First-principles data

crystal; case; method; remark; core-level Sn 3d binding-energy shift (relative to the perfect crystal) [eV]; initial-state part of the Sn 3d shift (relative to the perfect crystal) [eV]; final-state (screening) part of the Sn 3d shift (relative to the perfect crystal) [eV]
tetragonal rutile SnO2; Ta-on-Sn substitution adjacent to a N-on-O substitution, charge 0, atom: Sn with 1 N at 2.06 Å and 5 O at 2.06 to 2.09 Å, 2.1 Å from the defect; r2SCAN ΔSCF; such values missed their lab check, which had only other elements; -0.29; -0.19; -0.10